First-principles data

PBEsol on HSE06 geometries predicts that lithium at an interstitial site next to tin replacing silicon in alpha-quartz silica (No. 154) (charge 0, spin 1/2, about C1 symmetry, nucleus: Si with 4 O at 1.59 to 1.62 Å, 3.22 Å from the atom with the most spin) (remark: the isotropic part lacks core polarization) has a Si-29 contact hyperfine constant of -8.37 MHz and a b(²⁹Si) (A∥ = a + 2b) of -1.40 MHz.
harmonic transition-state theory on optB88-vdW//rev-vdW-DF2 predicts that loss of SiH₃ from adsorbed SiH₃N(CH₃)₂, giving N(CH₃)₂* and SiH₃*, on Si-terminated Mo₃Si(110) already carrying 3.7 PF₃ per nm² (1.35 nm² cell) (remark: the same calculation in rev-vdW-DF2 missed its lab check on clean surfaces' barriers; the layer rearranges into a higher form than its reference, and a lower one may exist; may be too fast, as any rise to the separated fragments isn't counted) has a log10(k_1/s⁻¹), forward step, T = 200 °C of 0.7, a log10(k_1/s⁻¹), forward step, T = 300 °C of 3.1 and a log10(k_1/s⁻¹), forward step, T = 400 °C of 4.8.
HSE gives hydrogen at an interstitial site next to magnesium on a lattice site in cubic diamond (carbon) (in its lowest form at each charge) an algebraically smallest eigenvalue of P_ij, the elastic dipole tensor, in the 0 charge state (positive if the crystal expands) of 26.7 eV, an intermediate eigenvalue of the elastic dipole tensor in charge state 0 (positive for lattice expansion) of 40.3 eV and a largest eigenvalue of the defect force-dipole tensor at charge 0 (positive when the defect expands the lattice) of 44.5 eV.
HISS gives a near-interface Si_C defect in Al₂O₃/4H-SiC(0001) (5.8 Å into the 4H-SiC from interface 2, the C face, (000-1), of 4H-SiC against Al2O3, at a site bonded to 4 Si) (remark: one site in one model; one charge is only metastable; the same calculation in HSE06 missed its lab check) a trap energy E_T − E_V for the +2/+1 transition, with E_V of 4H-SiC of -0.20 eV.
PBE0-D3(BJ)//ωB97X-D3(BJ) predicts that the gas-phase ion-pair formation e⁻ + ScCl2(NEt2) → ScCl2⁻ + NEt2⁺ (rearranged) + e⁻ (remark: not checked against measurements) has an E_th (thermochemical, 0 K) of 7.55 eV.
r2SCAN+rVV10 predicts that O_1 on Os(0001) has an adatom–Os bond length (shortest) at the lowest-barrier diffusion transition state of 1.97 Å, a transition-state height above the clean surface's topmost atom, for the lowest-barrier hop of 1.46 Å, a Bader partial charge at the lowest-barrier hop's transition state of -0.89 e and a magnitude of the Hirshfeld atomic spin population N↑ − N↓ of the adatom at the easiest hop's saddle point of 0.00 μB.
HSE predicts that N vacancy close to the Si(001)/Si₂N₂O interface (4.3 Å into the amorphous Si2N2O from interface 1, at a site bonded to 3 Si) (remark: one site in one model; this method missed its lab check) has an E_t − E_v (0/-1), a-Si₂N₂O of 2.70 eV and a thermodynamic transition level (0/-1), energy below the conduction band minimum of amorphous Si₂N₂O of 2.31 eV.
r²SCAN predicts that an O atom (bonded to 2 In and 2 Zn; 3.18 Å from the defect) at interstitial H (charge -1; as H on metal; nearest metals In at 1.9 Å, In at 2.0 Å, In at 2.9 Å, In at 3.1 Å and In at 3.3 Å) in amorphous oxide of In and Zn in the atomic ratio 5:1 (remark: not checked against measurements; a learned potential made the glass; usually not the lowest form at this charge; includes a lasting rearrangement of the glass; without the cell's charged background, about 0.2 eV higher per unit of positive charge; with the core hole its sign may differ) has an initial-state contribution to the O 1s binding energy shift from the average over O atoms in the defect-free film of -0.15 eV and an initial-state contribution to the O 1s binding energy shift, referenced to the same atom with no defect present of 0.17 eV.
PBEsol ΔSCF on r2SCAN+rVV10 geometries predicts that a Se atom (bonded to 3 Co of the surface) of reacted H2Se (split into Se (on Co) and 2 × H (on Co)) on Co(0001) (clean surface) (coverage 1.19 per nm²) (remark: not checked against measurements; other products may be lower) has a XPS chemical shift of Se 3d5/2 vs. Se bonded to 2 H in H₂Se(g) (adsorbate-free surface work function added) of -3.69 eV.
r2SCAN+rVV10 predicts that wurtzite AlN alloyed with Zn and Ti at 16.7% and 16.7% of the cation sites, respectively ((0001) film at +1% biaxial strain, one quasi-random Al32Zn8Ti8N48 cell, uniform polarization reversal through the layered hexagonal structure) has a volume per cation site at the transition state of 19.69 Å³, a c/a ratio at the transition state of 1.394 and a calculated E_gap (at the transition state) of 0.44 eV.
r2SCAN+rVV10 predicts that a shorted capacitor of polar (Pca21) ZrO2 (111) between Ru(0001) electrodes (6 cation planes thick, hcp Ru strained to fit the film, abrupt single-domain model, polarization counted from cubic fluorite, with 1/2 O added for each outermost cation at its top interface, polarized toward the top interface, at the interface that the polarization points toward) (remark: not checked against measurements) has a distance between the film's outermost cation plane and the first electrode plane of 3.05 Å, an intralayer buckling of the electrode's 1st layer of 0.16 Å, a QTAIM charge per unit area on the closer half of the electrode of 2.96 e/nm², a ⟨q_Bader⟩ of the film's outermost O atoms of -1.22 e and a maximum O–cation rumpling at the film's termination (positive for O outward) of 1.53 Å.
transition-state theory on PBEsol with r2SCAN+rVV10's prefactor predicts that a single Pt adatom on 1.5% biaxially tensile-strained Cu(110) (remark: not checked against measurements; the prefactor is assumed, and may be tenfold off) has an adatom-surface atom exchange rate per path at 25 °C of 1e+06 s⁻¹, an adatom-surface atom exchange rate per path at 100 °C of 1.8e+07 s⁻¹, an adatom-surface atom exchange rate per path at 250 °C of 4.9e+08 s⁻¹ and an adatom-surface atom exchange rate per path at 400 °C of 3.1e+09 s⁻¹.